GeSb2Te4 in R3m (-1.5% biaxial strain in the (0001) plane) was studied in rev-vdW-DF2, where its elastic strain energy equals 3.463 meV per atom and its avg. in-plane stress (+ = tension) equals -1.155 GPa.

Within rigid-ion Morse (force field), MnO in R-3m (-1% biaxial strain in the (0001) plane) (remark: doubtful) is found to have an elastic strain energy of 1.770 meV per atom and an avg. in-plane stress (+ = tension) of -2.633 GPa.

tetragonal ordered Ge0.2Si0.8C in I-4m2 (biaxial ε∥ = +2.4%, (001) plane) was studied in DFT-LDA, where its elastic strain energy equals 15.29 meV per atom and its avg. in-plane stress (+ = tension) equals 9.475 GPa.

trigonal Hg2Zn2SeSTe2 in P3m1 (uniaxial strain ∥ [0001]: -3%) was studied in Stillinger-Weber (force field), where its elastic strain energy equals 5.418 meV per atom and its uniaxial stress σ (positive in tension) equals -2.063 GPa.

Within DFT (PBEsol), cubic Fe15Co in Pm-3m (+2% strain along [001], no Poisson relaxation) (remark: doubtful) is found to have an elastic strain energy of 3.848 meV per atom.

Within PET-OMat-S (machine-learned potential), aluminium arsenide (AlAs) (under biaxial strain of -3% in the (001) plane, other dimensions fixed) is found to have an elastic strain energy of 21.70 meV per atom and an avg. in-plane stress (+ = tension) of -5.199 GPa.

cubic aluminium nitride (AlN) in Fm-3m (biaxial ε∥ = -0.8%, (111) plane) was studied in DFT (r2SCAN), where its elastic strain energy equals 2.733 meV per atom and its avg. in-plane stress (+ = tension) equals -6.424 GPa.

monoclinic ordered Ga0.75Al0.25N in Pm (biaxial ε∥ = -1.5%, (001) plane) was studied in PET-MAD-S 1.6 (machine-learned potential), where its elastic strain energy equals 6.400 meV per atom and its avg. in-plane stress (+ = tension) equals -6.197 GPa.